Computed values

Calculations on Pt$_{2}$NiPdS$_{8}$ (space group P$\bar{1}$) with r2SCAN+D3(BJ) yield a mean atomic volume of 18 Å³/atom.
Calculations on the (110) ZrPt$_{8}$ surface (space group I4/mmm) (slab thickness = 11.9 Å) with r2SCAN yield an avg. NN distance r$_{NN}$ of 2.752 Å, a geometric slab thickness excluding atomic radii of 9.902 Å and a minimum interatomic distance of 2.721 Å.
With r2SCAN, we obtain for a neutral missing Au atom (v$_{\mathrm{Au}}$) (next to 1 In and 8 Mg) in Mg$_{3}$Au$_{2}$In (space group Pmc2$_{1}$) (supercell of 24 atoms) an average outward displacement of the defect's nearest neighbors of 0.055 Å and a largest atomic shift in the host crystal of 0.392 Å.
With HSE06, we obtain for a (100) film of KCuO2 (about 9 Å thick, with Cs for the outermost K) a calculated minimum direct band gap of 3.111 eV.
Calculations on the (11$\bar{2}$0) LiRuO$_{3}$ surface (space group R3c) (slab thickness = 7.5 Å) with PBEsol yield an avg. NN distance r$_{NN}$ of 1.849 Å, a geometric slab thickness excluding atomic radii of 7.657 Å and a minimum interatomic distance of 1.714 Å.
Calculations on the (010) NiCu$_{4}$Al$_{2}$ surface (space group Cm) (slab thickness = 8.9 Å) with HSE06 yield a calculated band-gap energy of 0.0 eV.
Calculations on the (110) La$_{5}$Ag$_{4}$Cu surface (space group P4/mmm) (slab thickness = 5.2 Å) with PBEsol yield a surface energy σ of 0.9 J/m².
With HSE06, we obtain for Li on the Au site (Li$_{\mathrm{Au}}$) in AuCu$_{3}$ (space group Pmmm) (1/8 substitution) a ΔE$_{sub}$ of -0.2 eV.
Calculations on the (11$\bar{2}$0) Zr$_{4}$AsN$_{2}$S surface (space group P$\bar{6}$m2) (slab thickness = 8.4 Å) with r2SCAN yield an avg. NN distance r$_{NN}$ of 2.320 Å, a geometric slab thickness excluding atomic radii of 7.555 Å and a minimum interatomic distance of 2.169 Å.
Calculations on the (110) Heusler Co$_{2}$MnGa surface (slab thickness = 6.0 Å) with PBEsol yield a work function of 4.7 eV.
Calculations on ordered AgTe₀.₂₅Se₀.₂₅S₁.₅ (space group P1) with r2SCAN yield a formation energy per atom of -0.1 eV/atom.
With PBEsol, we obtain for Ba2Zn2Al (space group C2/m) an elastic Debye temperature θ$_{D}$ of 172.3 K.
Calculations on Ag on the Sn site (Ag$_{\mathrm{Sn}}$) in L12 Pt$_{3}$Sn (1/8 substitution) with r2SCAN+SOC yield a ΔE$_{sub}$ of 1.3 eV.
Calculations on Al on the Sn site (Al$_{\mathrm{Sn}}$) in AgCu$_{4}$Sn (space group F$\bar{4}$3m) (1/4 substitution) with r2SCAN yield a ΔE$_{sub}$ of -0.3 eV.
With mBEEF, we obtain for Te on the Al site (Te$_{\mathrm{Al}}$) in chalcopyrite CuAlS$_{2}$ (1/8 substitution) (remark: doubtful) a net magnetic moment of the simulation cell (spin only) of 0.905 μB.
Calculations on GaGe3C3N (space group Pm) with PBEsol yield an incompressibility of 184 GPa.
With r2SCAN, we obtain for InAl3As2P2 (space group Pmm2) an average distance between P and its 4 nearest neighbours of 2.434 Å.
With rSCAN, we obtain for the (11$\bar{2}$0) B$_{4}$P$_{3}$As surface (space group P3m1) (slab thickness = 8.1 Å) an electron affinity χ of 4.6 eV.
With LDA+U, we obtain for the (001) surface of potassium manganate(VII) (KMnO₄) (space group Pnma, orthorhombic) (3.7 Å thick) a valence band maximum below the vacuum level of 7.6 eV.
With HSE06, we obtain for Cu on the Co site (Cu$_{\mathrm{Co}}$) (site 1 of 2) in Ti$_{2}$IrRhCo$_{2}$Al$_{2}$ (space group P$\bar{4}$m2) (1/8 substitution) (remark: doubtful: it includes the strain energy of another functional's geometry) a ΔE$_{sub}$ of 1.2 eV.
Calculations on HfRhNiZn (space group I-4m2) with TM yield a density of states within about 0.4 eV of the Fermi energy of 0.389 states/eV per atom.
Calculations on Mn$_{5}$Fe$_{2}$ (space group C2/c) with r2SCAN yield a calculated band-gap energy of 0.0 eV.
Calculations on Hf$_{3}$Ti$_{3}$Ge$_{2}$Si (space group P31m) with r2SCAN+SOC yield a density of states within about 0.4 eV of the Fermi energy of 0.559 states/eV per atom.
With LDA, we obtain for Si on the Ge site (Si$_{\mathrm{Ge}}$) (site 1 of 2) in Al$_{2}$Ge$_{2}$O$_{7}$ (space group P2$_{1}$/m) (1/8 substitution) (remark: doubtful: it includes the strain energy of another functional's geometry) a ΔE$_{sub}$ of -3.1 eV.